First-principles data

formula & space group & system & theory & remark & result \\
\hline
cubic LiNi₂Si & Fm3̄m, No. 225 & - & GGA-PBEsol & - & lowest optical phonon at the zone centre (negative if imaginary) 202.7 cm⁻¹; electron-phonon coupling constant λ 0.267; electrons' mean free path at 300 K 13.95 nm \\
tetragonal Nb₃Au₂ & I4/mmm, No. 139 & +1.5% uniaxial strain along [100] & GGA-PBEsol & - & lowest optical phonon at the zone centre (negative if imaginary) 95.44 cm⁻¹ \\
B19 VPt & - & +4.5% uniaxial strain along [001] & GGA-PBEsol & - & lowest optical phonon at the zone centre (negative if imaginary) 91.27 cm⁻¹ \\
B11 TiAu & - & - & HSE12 & - & lowest optical phonon at the zone centre (negative if imaginary) 108.5 cm⁻¹ \\
tetragonal RbMgH₂F & P4/mmm, No. 123 & - & WC & - & lowest optical phonon at the zone centre (negative if imaginary) 150.6 cm⁻¹ \\
monoclinic ordered Y₂In₀.₅Ga₀.₅N₃ & P2/m, No. 10 & - & GGA-PBEsol & - & lowest optical phonon at the zone centre (negative if imaginary) -27.89 cm⁻¹ \\
rhombohedral Hg₇S₃SeTe₃ & R3m, No. 160 & on the lattice of Cd7S3SeTe3 & r²SCAN & - & lowest optical phonon at the zone centre (negative if imaginary) 10.65 cm⁻¹ \\
trigonal ZrSn₂Se₆ & P3̄m1, No. 164 & - & HSE06+D3(BJ) & - & lowest optical phonon at the zone centre (negative if imaginary) 24.97 cm⁻¹ \\
trigonal Li₃YSc₂S₃Te₃ & P31m, No. 157 & -1.6% biaxial strain in the (10-10) plane & GGA-PBEsol & - & lowest optical phonon at the zone centre (negative if imaginary) 56.13 cm⁻¹ \\
orthorhombic TiIrRhPt & Pmmm, No. 47 & +3% uniaxial strain along [100], other dimensions held & PET-OMAD-S (machine-learned potential) & - & lowest optical phonon at the zone centre (negative if imaginary) 119.5 cm⁻¹ \\
orthorhombic InTeS & Cmcm, No. 63 & - & HSE & - & lowest optical phonon at the zone centre (negative if imaginary) -74.75 cm⁻¹ \\
rhombohedral ordered Sb₀.₅As₀.₅Bi₃ & R3m, No. 160 & - & r²SCAN & - & lowest optical phonon at the zone centre (negative if imaginary) 30.42 cm⁻¹ \\
tetragonal Mg₂PtPd & P4/mmm, No. 123 & - & GGA-PBEsol & - & lowest optical phonon at the zone centre (negative if imaginary) 96.11 cm⁻¹; resistivity from phonons at 300 K (in the basal plane) 3.303 μΩ cm; resistivity from phonons at 300 K (along c) 2.311 μΩ cm; electron-phonon coupling constant λ 0.120; electrons' mean free path at 300 K 45.16 nm \\
tetragonal Ag₂CoAl₃ & P4/mmm, No. 123 & on the lattice of Ir2CoAl3 & GGA-PBEsol & - & lowest optical phonon at the zone centre (negative if imaginary) 102.6 cm⁻¹ \\
Eu2FeH6 & Fm-3m & +0.5% biaxial strain in the (001) plane & MACE-MPA-0 (machine-learned potential) & - & lowest optical phonon at the zone centre (negative if imaginary) 113.3 cm⁻¹ \\
rhombohedral Hg₅Sn₃Se₈ & R3̄m, No. 166 & - & r²SCAN & - & lowest optical phonon at the zone centre (negative if imaginary) 37.90 cm⁻¹ \\
trigonal ordered Mg₀.₅Hg₀.₅S & P3m1, No. 156 & - & SevenNet-0 (machine-learned potential) & - & lowest optical phonon at the zone centre (negative if imaginary) 21.05 cm⁻¹ \\
chalcopyrite-type zinc tin antimonide & - & - & SOGGA & - & lowest optical phonon at the zone centre (negative if imaginary) 39.79 cm⁻¹ \\
monoclinic RbMgCuSe₂ & P2/c, No. 13 & on the lattice of KMgCuSe2 & r²SCAN & - & lowest optical phonon at the zone centre (negative if imaginary) -41.54 cm⁻¹; mean electronic relative permittivity 4.459; long-wavelength refractive index (mean over directions) 2.112 \\
ScRhNiCd & F-43m & - & HISS & - & lowest optical phonon at the zone centre (negative if imaginary) 153.0 cm⁻¹ \\
trigonal CuIn₂SnBi & P3m1, No. 156 & - & r²SCAN & - & lowest optical phonon at the zone centre (negative if imaginary) 45.23 cm⁻¹ \\
orthorhombic Sr₃In₄ & Immm, No. 71 & - & GGA-PBEsol & doubtful: it relaxed to a cell whose proportions differ from the given one's by over 8% & lowest optical phonon at the zone centre (negative if imaginary) 40.14 cm⁻¹ \\
Pb3CdSnS5 & R3m & +0.5% uniaxial strain along [0001] & HSE & - & lowest optical phonon at the zone centre (negative if imaginary) 23.56 cm⁻¹ \\
stannite-type Cu₂HgGeS₄ & - & - & r²SCAN & - & lowest optical phonon at the zone centre (negative if imaginary) 44.48 cm⁻¹; mean lattice thermal conductivity at 300 K 1.968 W/(m K); lattice thermal conductivity across the c axis at 300 K 2.263 W/(m K); mean lattice thermal conductivity at 300 K with a single isotope of each element 1.982 W/(m K) \\